compound & system & theory & remark & result \\
\hline
(110) surface of silicon covered by chlorine atoms & band of the Si-Cl stretch of Cl bonded to Si (one mode per cell) at the reacting site before the step SiCl2(g) + Cl* → SiCl3* (at a surface Si atom), slab model with a cell area of 1.3 nm² & r²SCAN+rVV10 & - & mean bond length ⟨r⟩ of the stretching bonds 2.047 Å; longitudinal Cartesian force constant between the bonded atoms 15.4 eV/Å² \\
(101)-oriented alpha-cristobalite SiO$_{2}$ with 4.9 Q3 Si-OH surface sites per nm² & band of the O-H stretch of OH bonded to Si (2 modes per cell) at the reacting site before the step O-H* + SiMe2(NMe2)2 → O-SiMe(NMe2)2* + CH4, slab model with a cell area of 1.6 nm² & r²SCAN+rVV10 & - & mean bond length ⟨r⟩ of the stretching bonds 0.964 Å; longitudinal Cartesian force constant between the bonded atoms 48.9 eV/Å² \\
β-Si$_{3}$N$_{4}$(0001) with 6.0 NH$_{2}$/nm² and 6.0 NH/nm² & band of the antisymmetric N-H stretch of weakly hydrogen-bonded NH2 bonded to Si (one mode per cell) at the reacting site after the step N-H* + SiMe3Cl → N-SiMe3* + HCl, slab model with a cell area of 1.5 nm² & DFT-PBEsol & the product may have lower forms & mean bond length ⟨r⟩ of the stretching bonds 1.021 Å \\